First-principles data

NbW4Mo [C2/m], -3% uniaxial strain along [010] / TPSS / near-Fermi-level density of states (DOS, window half-width ≈ 0.2 eV) 0.406 states/eV per atom
trigonal CGe4Si [P3m1] / optB88-vdW / near-Fermi-level density of states (DOS, window half-width ≈ 0.2 eV) 0.077 states/eV per atom
W2IrNiCu2Al2 [P-4m2] / PBEsol / near-Fermi-level density of states (DOS, window half-width ≈ 0.2 eV) 0.773 states/eV per atom / Hill-averaged shear modulus GH 46.76 GPa / VRH-averaged elastic modulus E 131.1 GPa / elastic constant C11 308.4 GPa / elastic constant C12 139.0 GPa / elastic constant C13 220.4 GPa
Ti6AlSb2 [P-62m], on the lattice of Ti6SnSb2 / r2SCAN-L / near-Fermi-level density of states (DOS, window half-width ≈ 0.2 eV) 0.507 states/eV per atom
rhombohedral Pd3Si2 [R-3m], (0001) plane strained biaxially by +2.4%, remaining dimensions unchanged / HSE06 / near-Fermi-level density of states (DOS, window half-width ≈ 0.2 eV) 0.309 states/eV per atom / strain energy Es 14.68 meV/atom / mean in-plane stress (negative in compression) 6.445 GPa
tetragonal InRh2Fe [P4/mmm], at a pressure of 9 GPa / LDA / near-Fermi-level density of states (DOS, window half-width ≈ 0.2 eV) 0.978 states/eV per atom / mean carrier speed at the Fermi energy 2.081 10⁵ m/s / spin polarization around the Fermi energy -73.97 % / largest atomic spin magnetic moment 3.006 μ_B
Ti3SiC [Pm-3m], on the lattice of Ti3GaC / r²SCAN / near-Fermi-level density of states (DOS, window half-width ≈ 0.2 eV) 0.978 states/eV per atom / Drude plasma energy ħω_p averaged over directions 2.685 eV / ρ0λ averaged over transport directions 15.27 10⁻¹⁶ Ω m²
Cd2Mn3SSe4 [R3m], on the lattice of Cd2Zn3SSe4 / PBEsol / near-Fermi-level density of states (DOS, window half-width ≈ 0.2 eV) 0.260 states/eV per atom / spin polarization around the Fermi energy -55.51 % / largest atomic spin magnetic moment 4.257 μ_B
trigonal VSnS3Se [P3m1], constrained to the SnTaS3Se lattice / LDA / near-Fermi-level density of states (DOS, window half-width ≈ 0.2 eV) 0.453 states/eV per atom / spin polarization around the Fermi energy 69.24 % / largest atomic spin magnetic moment 1.062 μ_B
orthorhombic LiPd2Ca2 [Immm] / vdW-DF-cx / near-Fermi-level density of states (DOS, window half-width ≈ 0.2 eV) 0.387 states/eV per atom
L21 AlPd2Zr, (001) plane strained biaxially by +3%, remaining dimensions unchanged / PBEsol / near-Fermi-level density of states (DOS, window half-width ≈ 0.2 eV) 0.705 states/eV per atom / mean carrier speed at the Fermi energy 3.906 10⁵ m/s / strain energy Es 28.78 meV/atom / mean in-plane stress (negative in compression) 8.843 GPa
cubic Heusler GaNi2Mn / PBEsol / near-Fermi-level density of states (DOS, window half-width ≈ 0.2 eV) 0.682 states/eV per atom / mean carrier speed at the Fermi energy 4.111 10⁵ m/s / spin polarization around the Fermi energy -31.08 % / largest atomic spin magnetic moment 3.275 μ_B [experiment: ordered moment 2.74 μB (L2_1, for Mn, extrapolated to 0 K by fit, polarised neutron scattering)]
tetragonal ReV7 [I4/mmm] / LDA / near-Fermi-level density of states (DOS, window half-width ≈ 0.2 eV) 1.304 states/eV per atom
orthorhombic Mo5Ti3 [Cmmm] / LDA / near-Fermi-level density of states (DOS, window half-width ≈ 0.2 eV) 1.255 states/eV per atom
orthorhombic Sc3As2Se [Immm] / PBEsol / near-Fermi-level density of states (DOS, window half-width ≈ 0.2 eV) 0.306 states/eV per atom / Hill-averaged shear modulus GH 60.76 GPa / VRH-averaged elastic modulus E 149.4 GPa / ν (Hill average) 0.230 / longitudinal wave velocity of the polycrystalline aggregate 5.829 km s⁻¹ / transverse wave speed cT in a polycrystalline solid 3.453 km s⁻¹
L21 AlCu2Ti, +3% [110] uniaxial strain, lateral dimensions fixed / HISS / near-Fermi-level density of states (DOS, window half-width ≈ 0.2 eV) 0.335 states/eV per atom / mean carrier speed at the Fermi energy 6.531 10⁵ m/s / strain energy Es 9.355 meV/atom / tension-positive uniaxial stress 7.149 GPa
tetragonal Al4InRhY [P4/mmm] / r2SCAN+SOC / near-Fermi-level density of states (DOS, window half-width ≈ 0.2 eV) 0.236 states/eV per atom
rhombohedral GaZn2Ag [R3m], under +3.38% shear between [1-100] and [11-20] / HISS / near-Fermi-level density of states (DOS, window half-width ≈ 0.2 eV) 0.257 states/eV per atom / mean carrier speed at the Fermi energy 10.63 10⁵ m/s / strain energy Es 1.274 meV/atom / shear stress τ 0.435 GPa
B20 PtAl [P213] / LDA (VWN) / near-Fermi-level density of states (DOS, window half-width ≈ 0.2 eV) 0.209 states/eV per atom
CaCuGaAl2 [I4mm] / PBEsol / near-Fermi-level density of states (DOS, window half-width ≈ 0.2 eV) 0.340 states/eV per atom / Hill-averaged shear modulus GH 44.21 GPa / VRH-averaged elastic modulus E 111.2 GPa / elastic constant C11 137.6 GPa / elastic constant C12 27.89 GPa / elastic constant C13 58.95 GPa
tetragonal PdFeZr4 [P4/mmm] / PBEsol+SOC / near-Fermi-level density of states (DOS, window half-width ≈ 0.2 eV) 1.073 states/eV per atom / largest atomic spin magnetic moment 1.098 μ_B / maximum magnitude of the site-projected orbital moment 0.030 μ_B
cubic Al3Cu [Pm-3n] / r²SCAN / near-Fermi-level density of states (DOS, window half-width ≈ 0.2 eV) 0.380 states/eV per atom
tetragonal Ru2LaBGe2 [P4/mmm] / PBEsol (remark: doubtful: the average over energy may be far from the value at the Fermi level itself, and can even change the other way) / near-Fermi-level density of states (DOS, window half-width ≈ 0.2 eV) 0.486 states/eV per atom
orthorhombic MoHf2 [Cmcm] / r²SCAN / near-Fermi-level density of states (DOS, window half-width ≈ 0.2 eV) 1.042 states/eV per atom
RbLiZnF6 [P312], -1.5% uniaxial strain along [0001] / LDA (remark: doubtful: the average over energy may be far from the value at the Fermi level itself, and can even change the other way) / near-Fermi-level density of states (DOS, window half-width ≈ 0.2 eV) 1.238 states/eV per atom
cubic PbCoFeMo [F-43m], constrained to the CrFeCoPb lattice / r²SCAN / near-Fermi-level density of states (DOS, window half-width ≈ 0.2 eV) 0.795 states/eV per atom / mean carrier speed at the Fermi energy 2.146 10⁵ m/s / spin polarization around the Fermi energy 80.07 % / largest atomic spin magnetic moment 1.599 μ_B
trigonal Sc2B [P-3m1] / r2SCAN+D3(BJ) / near-Fermi-level density of states (DOS, window half-width ≈ 0.2 eV) 0.823 states/eV per atom / mean carrier speed at the Fermi energy 2.442 10⁵ m/s
CoCu5 [P4/mmm], +2.25% uniaxial strain along [001] / r²SCAN / near-Fermi-level density of states (DOS, window half-width ≈ 0.2 eV) 0.391 states/eV per atom / spin polarization around the Fermi energy -31.71 % / largest atomic spin magnetic moment 1.959 μ_B / strain energy Es 2.120 meV/atom / tension-positive uniaxial stress 2.812 GPa
orthorhombic ordered Ta1.5Nb1.5Ir [Pmm2] / LAK / near-Fermi-level density of states (DOS, window half-width ≈ 0.2 eV) 0.381 states/eV per atom
trigonal SnHfTe4 [P3m1] / r2SCAN+rVV10 / near-Fermi-level density of states (DOS, window half-width ≈ 0.2 eV) 0.238 states/eV per atom
rhombohedral AuPd2RhMg4 [R-3m], -2% strain applied along the [0001] axis / r²SCAN / near-Fermi-level density of states (DOS, window half-width ≈ 0.2 eV) 0.400 states/eV per atom / strain energy Es 3.448 meV/atom / tension-positive uniaxial stress -3.609 GPa
tetragonal NiRh2Hf [P4/mmm] / HSE12 / near-Fermi-level density of states (DOS, window half-width ≈ 0.2 eV) 0.608 states/eV per atom / mean carrier speed at the Fermi energy 4.691 10⁵ m/s